First-principles data

initially bare α-quartz SiO2(0001), closed by siloxane bridges, after replacing 2.8 O per nm² by S, reaction O(surface) + 1/2 S2(g) → S(surface) + 1/2 O2(g), cell area 1.44 nm² | rev-vdW-DF2//r2SCAN+rVV10 (remark: not checked against measurements) | mean energy change of the reaction on going from zero to this coverage: 2.93 eV
amorphous Si3N4 with 4.3 NH2 and 4.3 NH per nm², etch step (*N)3Si(NH2) + HF(g) + NH3(g) → (*N)2SiF(NH2) + *NH + NH3(g) (HF breaking the Si-N back bond, with NH3 as the proton's relay), at the Si that starts bonded to N at 1.73, N at 1.73, N at 1.79 and N at 1.79 Å, whose 1.79 Å bond breaks, 1.16 nm² cell | RPBE//r2SCAN+rVV10 (remark: not checked against measurements; its edge-sharing tetrahedra may be unusually reactive; one patch of a glass that a learned potential made; one site of one small amorphous model; other bonds change too; the product has a lower form; the surface is metastable, as it has a lower form) | overall reaction energy (isolated reactants to isolated products): 0.21 eV | final-state energy relative to the separated reactants (products still adsorbed): 0.27 eV
monoclinic hafnia, C_O–Ta_Hf complex, charge +2, spin 1/2, on the O site with 3 Hf at a mean 2.08 Å, about C1 symmetry, nucleus: Hf with 7 O at 2.04 to 2.30 Å, 3.07 Å from the atom with the most spin | hybrid DFT (HSE06) (remark: hardly checked against measurements for such a metal; the isotropic part lacks core polarization) | isotropic component of the ¹⁷⁷Hf hyperfine tensor: 13.6 MHz | ¹⁷⁷Hf anisotropic hyperfine parameter b (A∥ = a + 2b): 0.97 MHz
cubic OsAl in Pm-3m, freestanding [100]-oriented nanowire, 0.83 nm in diameter,, 12 atoms/cell, cell formula Al6Os6 | PBEsol on rescaled r2SCAN geometries (remark: functionals differ widely on its moments; its moments gain little, and may vanish with more k-points) | largest atomic moment, m_max: 0.00 Bohr magnetons
cubic cobalt (Co) in Fm-3m, O adatom on the (111) surface, fcc-site O* at the step with bonds to 2 Co(edge) and 1 Co(terrace), 1 O* per 7.3 Å of close-packed B step (triangular microfacet), unreconstructed vicinal (332), 11.3 Å terraces | DFT (PBEsol) | height relative to the unrelaxed step edge: 1.13 Å | in-plane offset Δx from the unrelaxed step edge in the step-down direction: -0.53 Å | closest O-Co contact: 1.81 Å
AlAs in F-43m, in tension along [210], other stresses relaxed | DFT (r2SCAN) | strain energy at 30% tensile strain: 443.0 meV/atom
a-InGaZnO (In:Ga:Zn = 3:1:1), O atom (bonded to 2 In, 1 Ga and 1 Zn; 3.54 Å from the defect) at an O vacancy (charge +2; the missing O was bonded to 2 In and 2 Zn; nearest metals Zn at 2.1 Å, In at 2.2 Å, In at 2.4 Å, Zn at 3.1 Å and In at 3.8 Å) | LAK on r2SCAN geometries (remark: such values missed their lab check; a learned potential made the glass) | C_Q (e²qQ/h) of ¹⁷O: 1.05 MHz
BH3 adsorbed on Ru(10-15) precovered with 2.4 Me-amd per nm², 1.69 nm² cell, Me-amd: N,N'-dimethylacetamidinate | rev-vdW-DF2 (remark: this method missed its lab check on clean surfaces; the clean surface's cell may differ in width) | weakening of adsorption relative to the clean surface (positive if weaker): 0.23 eV
near-interface V_O, amorphous Al2O3 on 1L WSe2, 1.7 Å into the amorphous Al2O3 from interface 1, total charge +2, reaction: H in the O vacancy + H on a nearby anion → the vacancy + H2 | r2SCAN+rVV10 (remark: one path at one site in one model; may include a change elsewhere in the stack; a higher saddle may be missing; an end point may not be fully relaxed; more than one step, with one saddle converged; the reactants have a lower arrangement; not checked against measurements) | ΔE‡ (forward): 1.18 eV
amorphous In-Ga mixed oxide with a molar In-to-Ga ratio of 1:1, Ga atom (bonded to 4 O; 1.94 Å from the defect) at an O vacancy (charge +2; the missing O was bonded to 1 In and 2 Ga; nearest metals Ga at 1.9 Å, Ga at 2.1 Å, In at 2.4 Å, In at 3.4 Å and In at 3.6 Å) | DFT (r2SCAN) (remark: not checked against measurements; a learned potential made the glass; without the cell's charged background, about 0.2 eV higher per unit of positive charge; with the core hole its sign may differ) | initial-state Ga 1s core-level binding energy shift relative to the Ga average in the defect-free film: 0.14 eV | initial-state Ga 1s core-level binding energy shift relative to the same atom in the defect-free structure: 0.15 eV
tetragonal hafnium silicate (HfSiO4) in I41/amd, Cu_Hf, net spin moment: 3 μB for charge 0, 2 μB for charge -1 | DFT (r2SCAN) (remark: the same atoms are lower as another defect; the spin is unsure; such values missed their lab check) | ħΩ (charge 0, 0/-1 configuration coordinate): 27 meV | Franck–Condon energy E_FC in final charge state -1, from the ground-state geometry of initial charge state 0: 0.67 eV | S (q = -1, from the q = 0 geometry): 14 | ħΩ (charge -1, 0/-1 configuration coordinate): 34 meV | emission linewidth at 0 K for electron capture by the 0 charge state: 0.49 eV
3C-silicon carbide, C_Si–V_Si complex, 3C polytype, charge -1, spin 3/2, about Cs symmetry, nucleus: C with 3 Si at 1.83 Å, 3.38 Å from the atom with the most spin, mean of 2 alike | r2SCAN on HSE06 geometries (remark: in a test radical the isotropic part was over 25% off the all-electron value) | ¹³C isotropic hyperfine parameter a_iso: 59.2 MHz | dipolar part of the ¹³C hyperfine interaction, (A∥ − A_iso)/2: 16.9 MHz
gaseous Ni(N2), name: (dinitrogen)nickel | G0W0@ωB97X-D3(BJ)//ωB97X-D3(BJ) (remark: not checked against measurements) | IE of occupied level 7, numbered from the top with degenerate levels merged: 34.0 eV
amorphous In-Ga-Zn oxide (In:Ga:Zn = 1:3:6), O atom (neighbours Ga at 1.85 Å (which has 4 O), Zn at 1.97 Å (3 O), Zn at 2.04 Å (5 O), Zn at 2.21 Å (4 O); 2.92 Å from the defect) at an O vacancy (charge 0; the missing O was bonded to 1 Ga and 3 Zn; nearest metals Ga at 1.6 Å, Zn at 1.6 Å, Zn at 2.1 Å, Zn at 2.4 Å and Ga at 3.4 Å) | DFT (r2SCAN) (remark: not checked against measurements; a learned potential made the glass; with the core hole its sign may differ) | initial-state O 1s core-level binding energy shift relative to the O average in the defect-free film: 0.15 eV | initial-state O 1s core-level binding energy shift relative to the same atom in the defect-free structure: 0.59 eV
H2O2* dissociation to OOH* + H* at the (111) surface of nickel | harmonic transition-state theory on RPBE//rev-vdW-DF2 (remark: only an estimate, as no saddle converged; a reactant or product has no intact minimum; further bonds break past the saddle) | log10 k_fwd (s⁻¹) at 200 °C: 6.1 | log10 k_fwd (s⁻¹) at 300 °C: 7.1 | log10 k_fwd (s⁻¹) at 400 °C: 7.8 | log10 of the fraction of gas-phase collisions with the surface that lead to reaction at 300 °C: -8.2
β-ZrF4 (100) facet, ligand transfer F* + Hhfac → hfac* + HF, which hands hfac to a top Zr atom (originally bonded to 6 F), cell area 1.54 nm² | HSE06-D3(BJ)//r2SCAN+rVV10 (remark: r2SCAN+rVV10 missed its lab check on barriers; a more strongly bound state lies off this path) | overall barrier including desorption (largest rise from any state to a later one): 0.63 eV
surface reaction HCHO_ads → CH2_ads + O_ads on Mo(110) with 1.7 × 10¹⁴ cm⁻² of preadsorbed C6H6, A = 1.75 nm² | optB88-vdW//rev-vdW-DF2 (remark: not checked against measurements) | reaction energy with each species adsorbed separately: -1.60 eV
substitutional Ru_Al at the coincidence boundary between NiAl (110) and two graphene sheets, substitutional solute, most compressed Al site, 1.04 nm² of interface per solute atom, 9:20 commensurate surface cells, in-plane rotation 30°, graphene strained 0.8% and -1.2% | r2SCAN+rVV10 (remark: not checked against measurements; an idealized interface, with no sites tried inside the graphene) | solute binding energy relative to a substitutional site in bulk NiAl, negative if bound: -0.03 eV
initially bare Si0.5Ge0.5(100), with buckled dimers (p(2×2)), after adsorbing 1.6 O per nm², reaction O(g) → O(surface), 1.23 nm² cell | RPBE//r2SCAN+rVV10 (remark: r2SCAN+rVV10 missed its lab check on metals; a rebuilt layer, which a real surface needn't reach; one random arrangement of the alloy) | mean energy change of the reaction on going from zero to this coverage: -6.07 eV
α-aluminum oxide in R-3c, Zr_Al–H_i complex, energetically preferred configuration in each charge state | hybrid DFT (HSE06) (remark: the supercell may bias an open shell's anisotropy; not checked against measurements) | lowest principal value of the force dipole tensor at defect charge q = -1, Fermi level at the top of the valence band (positive when it dilates the crystal): 12.1 eV | intermediate principal value of the force dipole tensor (elastic dipole, positive for dilation of the crystal) in the -1 charge state, E_F at the valence band top: 32.0 eV | highest principal component of the elastic dipole tensor, P_max (charge state -1, Fermi level at the valence band maximum, positive for expansion of the host): 33.3 eV
monolayer of SnS-type SiGeTe2 whose upper sublayer holds Si and Te and whose lower sublayer holds Ge and Te, geometry optimization started from a polar phase | r2SCAN+rVV10 (remark: not checked against measurements; another form is lower than the polar one) | E_VBM − E_vac,above at k = 0.72·ΓX: -4.096 eV | conduction-band minimum (CBM) located 0.85 of the way from Γ to Y, measured from the upper-surface vacuum level: -3.438 eV
hydroxylated cubic bixbyite In2O3(111) (3.4 bridging OH/nm²), surface In atom (bonded to 5 O, and to O of the adsorbate; 1.4 Å below the adsorbate-free surface's top heavy atom; one of 2 alike) beside the adsorbed product of the step O-H* + Ti(OiPr)4 → O-Ti(OiPr)3* + iPrOH, surface coverage 0.56 nm⁻² | PBEsol ΔSCF on r2SCAN+rVV10 geometries (remark: its lab check passed, but had no case like this; its calibration, in a metal, may not carry over; the product may have lower forms) | E_B(In 3d5/2) (adsorbate-free surface E_vac = 0, calibrated to one experimental line): 448.34 eV
amorphous In-Zn mixed oxide with a molar In-to-Zn ratio of 2:1, metal with a share of the trapped electrons at interstitial H (charge -1; with two electrons trapped on metals) | LAK ΔSCF on r2SCAN geometries (remark: not checked against measurements; a learned potential made the glass; without the cell's charged background, about 0.2 eV higher per unit of positive charge; most sites may ionize in a larger cell; some sites aren't minima in HSE06; some sites include a lasting rearrangement of the glass; most sites are probably less stable than at charge +1) | average Zn 2p binding energy shift for 6 sites occupied by Zn, with respect to the Zn average in the defect-free film: -0.15 eV | Zn 2p CLS (min. of 6 Zn sites, site BE minus average Zn BE in the defect-free film): -0.59 eV | Zn 2p BE shift vs. the defect-free film's Zn mean (highest of 6 sites occupied by Zn): 0.26 eV
gaseous InF2, name: indium difluoride | G0W0@ωB97X-D3(BJ)//ωB97X-D3(BJ) (remark: not checked against measurements) | IE of occupied level 7, numbered from the top with degenerate levels merged: 25.9 eV | IE of occupied level 8, numbered from the top with degenerate levels merged: 26.3 eV | IE of occupied level 9, numbered from the top with degenerate levels merged: 34.7 eV
alpha-gallium nitride, As_N–Ga_i complex, energetically preferred configuration in each charge state | hybrid DFT (HSE06) (remark: not checked against measurements) | ΔE_f (q = +3, E_F = E_VBM) at a hydrostatic volume change ΔV/V_0 = -1.5%: 588 meV | ΔE_f (q = +3, E_F = E_VBM) at a hydrostatic volume change ΔV/V_0 = +1.5%: -573 meV | change in defect formation energy at -2% biaxial strain in the (001) plane for charge state +3, with the Fermi level at the VBM: 1379 meV | change in defect formation energy at +2% biaxial strain in the (001) plane for charge state +3, with the Fermi level at the VBM: -896 meV | strain-induced shift in formation energy for the lowest-energy defect orientation, uniaxial stress along [100], -1% strain, q = +3, E_F = E_VBM: 332 meV | strain-induced shift in formation energy for the lowest-energy defect orientation, uniaxial stress along [100], +1% strain, q = +3, E_F = E_VBM: -130 meV
product complex of the gas-phase protolysis Co(Me-amd)2 + HCl → Co(Me-amd)Cl + HMe-amd, quartet; HMe-amd: N,N'-dimethylacetamidine, Me-amd: N,N'-dimethylacetamidinate | ωB97X-D3(BJ) | Co-N bond length (bond that breaks during the reaction): 2.04 Å | Mayer bond order (MBO) of the Co–N bond cleaved during the reaction: 0.49 | H-Cl bond length (bond that breaks during the reaction): 2.16 Å | Mayer bond order (MBO) of the H–Cl bond cleaved during the reaction: 0.18 | r(Co–Cl) for the bond made in the reaction: 2.25 Å | Mayer bond index of the Co-Cl bond that the reaction creates: 0.73
m-zirconium dioxide, Mn_Zr, charge 0, spin 3/2, about C1 symmetry, nucleus: Zr with 7 O at 2.06 to 2.28 Å, 3.3 Å from the atom with the most spin | hybrid DFT (HSE06) (remark: hardly checked against measurements for such a metal; the isotropic part is numerically unsure by about 3 MHz; the isotropic part lacks core polarization) | isotropic component of the ⁹¹Zr hyperfine tensor: -3.36 MHz
hexagonal titanium diboride (TiB2) in P6/mmm, one C atom captured by the B monovacancy, C coordination: 3 B, vacancy E_f included, C ref.: CH4 with H2 evolved, B ref.: pure element | DFT (r2SCAN) (remark: not checked against measurements) | E_sol (no ZPE): 2.85 eV | heat of solution with zero-point correction: 2.29 eV
hexagonal lanthana in P-3m1, Hf_La–O_i complex, charge -1, C3 but nearly C3v symmetry, local vibrational mode: the 3rd highest of 4, mostly of atoms other than the defect's O, 2-fold degenerate | DFT (r2SCAN) (remark: its lab check passed, but had no case like this; the structure may be metastable in r2SCAN; may lie within the host's longitudinal optical band) | harmonic frequency: 560 cm-1 | wavenumber ν̃ in the harmonic approximation from the smaller displacement set of the XC functional comparison: 562 cm-1
HCOOH* dissociation to COOH* and H* on the Ir(211) surface at a Cp precoverage of 1.6 nm⁻², A = 1.82 nm² | harmonic transition-state theory on RPBE//rev-vdW-DF2 (remark: any barrier to entering the layer is left out) | log10 of the reactive sticking coefficient at 300 °C, neglecting site blocking by the layer: -3.0
Ge vacancy near the Al2O3/Ge(001) interface, 3.3 Å inside the Ge at interface 1, the upper (001) face against Al2O3, a site bonded to 4 Ge, Fermi level at Ge VBM, with Ge as reservoir | hybrid DFT (HSE06) (remark: one site in one model; the defect moves or rebonds away from this site; its rebonding leaves an atom further out short of a bond; a charge may be bound only by the small cell; not checked against measurements) | defect formation energy in charge state -1: 2.21 eV
Ce_Zn-doped Zn2SnO4 (P4122) at 6.25% site fraction, 1.5×10²¹ Ce/cm³, neutral impurity under periodic boundary conditions, site surrounded by 4 O, site-symmetry group 2, cell held at the undoped r2SCAN lattice, without spin-orbit coupling | DFT (r2SCAN) (remark: not checked against measurements) | Fermi level relative to the conduction band minimum of the undoped host at the same electron concentration with a jellium background: 1.388 eV